Computed values

We ran PET-MAD (a learned potential) on oxygen adsorbed on Tc(0001) strained by +5% and found that its ΔE_ads(O, θ = 1/4 ML) is -4.92 eV, its adsorption energy E_ads of the O added between 1/4 and 1/2 ML is -4.53 eV, its differential adsorption energy of oxygen on going from 1/2 to 1 monolayer is -4.10 eV and its out-of-plane O vibration frequency at 1/4 monolayer is 493 1/cm. When chemisorbed oxygen on two monolayers of Pb on Y(0001) at +5.5% strain is calculated with the mean of r2SCAN and BEEF-vdW, the ΔE_ads(O, θ = 1/4 ML) is -1.56 eV, the work function at 1/4 ML relative to the clean surface is 0.22 eV, the out-of-plane O vibration frequency at 1/4 monolayer is 212 1/cm and the energy change ΔE for reversing the order of the top two layers beneath an oxygen adlayer is 0.00 eV/atom. When oxygen on Hf(0001) is calculated with r2SCAN (VASP), the ΔE_ads(O, θ = 1/4 ML) is -6.52 eV, the adsorption energy E_ads of the O added between 1/4 and 1/2 ML is -6.38 eV, the differential adsorption energy of oxygen on going from 1/2 to 1 monolayer is -5.78 eV, the work function at 1/4 ML relative to the clean surface is -0.18 eV and the out-of-plane O vibration frequency at 1/4 monolayer is 444 1/cm. When oxygen on a monolayer of Pd on Rh on Ir(111) at +1% strain is calculated with BEEF-vdW (VASP), the ΔE_ads(O, θ = 1/4 ML) is -0.771 eV and the work function at 1/4 ML relative to the clean surface is 0.87 eV. When the -3%-strained Fe(1 ML)/Cu(111) surface with adsorbed oxygen is calculated with r2SCAN (our DFT code), the ΔE_ads(O, θ = 1/4 ML) is -3.22 eV, the adsorption energy E_ads of the O added between 1/4 and 1/2 ML is -2.45 eV, the differential adsorption energy of oxygen on going from 1/2 to 1 monolayer is -1.57 eV and the work function at 1/4 ML relative to the clean surface is 0.21 eV. We ran RPA (GPAW) on oxygen adsorbed on Zr(0001) strained by -1.3% and found that its ΔE_ads(O, θ = 1/4 ML) is -6.02 eV, its adsorption energy E_ads of the O added between 1/4 and 1/2 ML is -5.91 eV and its differential adsorption energy of oxygen on going from 1/2 to 1 monolayer is -5.44 eV. We ran PET-MAD (a learned potential) on O adsorbed on a Be/Cu/Be(0001) sandwich structure strained by +9% and found that its ΔE_ads(O, θ = 1/4 ML) is -5.55 eV, its adsorption energy E_ads of the O added between 1/4 and 1/2 ML is -6.49 eV, its differential adsorption energy of oxygen on going from 1/2 to 1 monolayer is -6.31 eV and its out-of-plane O vibration frequency at 1/4 monolayer is 386 1/cm. When oxygen adsorbed on Be(0001) strained by -1.5% is calculated with PET-MAD (a learned potential), the ΔE_ads(O, θ = 1/4 ML) is -4.41 eV, the adsorption energy E_ads of the O added between 1/4 and 1/2 ML is -4.24 eV, the differential adsorption energy of oxygen on going from 1/2 to 1 monolayer is -2.25 eV and the out-of-plane O vibration frequency at 1/4 monolayer is 502 1/cm.